{"formula": "rutile SnO2", "sg": "P42/mnm", "case": "complex of a niobium dopant on a tin site and an aluminum dopant on a tin site, charge +1, spin 1/2, about Cs symmetry, nucleus: Al with 6 O at 1.90 to 2.17 Å, part of the defect, 2.03 Å from the atom with the most spin", "xc": "PBEsol on HSE06 geometries", "quadrupole coupling constant CQ(²⁷Al) [MHz]": 5.02, "atomic spin population (Voronoi partitioning) [electrons]": -0.006}
{"formula": "α-Al2O3", "sg": "R-3c", "case": "complex of a germanium dopant on an aluminum site and a carbon dopant on an aluminum site, charge -1, spin 1/2, about C3 symmetry, nucleus: Al with 6 O at 1.89 to 1.94 Å, 2.95 Å from the atom with the most spin", "xc": "DD-PBE0 on HSE06 geometries", "remark": "this charge is never the stable one", "quadrupole coupling constant CQ(²⁷Al) [MHz]": 0.90, "atomic spin population (Voronoi partitioning) [electrons]": 0.012}
{"formula": "w-AlN", "case": "complex of an yttrium dopant on an aluminum site and a magnesium dopant on an aluminum site, charge +1, spin 1, about C1 symmetry, nucleus: Al with 4 N at 1.86 to 1.90 Å, 3.66 Å from the atom with the most spin", "xc": "HSE", "quadrupole coupling constant CQ(²⁷Al) [MHz]": 4.87, "quadrupole asymmetry parameter": 0.87, "atomic spin population (Voronoi partitioning) [electrons]": -0.004, "integrated s spin density inside the atomic PAW sphere [electrons]": -0.003, "spin-up minus spin-down p occupation in the atom's PAW sphere [electrons]": -0.006, "d-orbital spin population in the atom's PAW sphere [electrons]": 0.004}
{"formula": "cubic Y2O3", "sg": "Ia-3", "case": "complex of an aluminum dopant on an yttrium site and an aluminum dopant on an yttrium site, charge +1, spin 1/2, on the Y site with 6 O at a mean 2.28 Å and the Y site with 6 O at a mean 2.28 Å, about C1 symmetry, nucleus: Al with 4 O at 1.82 to 1.88 Å, part of the defect, 3.02 Å from the atom with the most spin", "xc": "PBEsol on HSE06 geometries", "remark": "a lower, rearranged state exists", "quadrupole coupling constant CQ(²⁷Al) [MHz]": -4.95, "atomic spin population (Voronoi partitioning) [electrons]": -0.004}
{"formula": "tetragonal SrTiO3", "case": "complex of a hydrogen interstitial and an aluminum dopant on a titanium site, charge +1, spin 1/2, about C1 symmetry, nucleus: Al with 6 O at 1.85 to 2.06 Å and 1 H at 2.06 Å, part of the defect, 1.89 Å from the atom with the most spin", "xc": "HSE", "remark": "some of the distortion may be the host's own", "quadrupole coupling constant CQ(²⁷Al) [MHz]": 4.74, "quadrupole asymmetry parameter": 0.51, "atomic spin population (Voronoi partitioning) [electrons]": -0.011, "integrated s spin density inside the atomic PAW sphere [electrons]": -0.003, "spin-up minus spin-down p occupation in the atom's PAW sphere [electrons]": -0.005, "d-orbital spin population in the atom's PAW sphere [electrons]": -0.003}
{"formula": "HfO2", "sg": "Pca21", "case": "Al on Hf's site next to interstitial H, charge +1, spin 1/2, about C1 symmetry, nucleus: Al with 5 O at 1.85 to 1.97 Å and 1 H at 2.12 Å, part of the defect, 2.47 Å from the atom with the most spin", "xc": "HSE", "remark": "a lower, rearranged state exists; the electron may be partly the host's own", "quadrupole coupling constant CQ(²⁷Al) [MHz]": 5.51, "quadrupole asymmetry parameter": 0.10, "atomic spin population (Voronoi partitioning) [electrons]": 0.000, "integrated s spin density inside the atomic PAW sphere [electrons]": -0.001, "spin-up minus spin-down p occupation in the atom's PAW sphere [electrons]": -0.001}
{"formula": "ordered Hf0.5Zr0.5O2", "sg": "Pc", "case": "complex of a nitrogen dopant on an oxygen site and an aluminum dopant on a hafnium site, polar orthorhombic phase, Hf and Zr in alternate (001) planes, charge +1, spin 1/2, on the O site with 2 Hf and 1 Zr at a mean 2.11 Å, about C1 symmetry, nucleus: Al with 4 O at 1.81 to 2.00 Å and 1 N at 1.93 Å, part of the defect, 1.93 Å from the atom with the most spin", "xc": "HSE", "quadrupole coupling constant CQ(²⁷Al) [MHz]": -9.78, "quadrupole asymmetry parameter": 0.52, "atomic spin population (Voronoi partitioning) [electrons]": -0.004, "integrated s spin density inside the atomic PAW sphere [electrons]": -0.004, "spin-up minus spin-down p occupation in the atom's PAW sphere [electrons]": -0.004}
{"formula": "C", "sg": "Fd-3m", "case": "Al on C's site next to O on C's site, charge -2, spin 1/2, about C1 symmetry, nucleus: Al with 1 O at 1.64 Å and 4 C at 1.81 to 2.21 Å, part of the defect, 2.5 Å from the atom with the most spin", "xc": "r2SCAN on HSE06 geometries", "quadrupole coupling constant CQ(²⁷Al) [MHz]": -14.2, "atomic spin population (Voronoi partitioning) [electrons]": 0.006}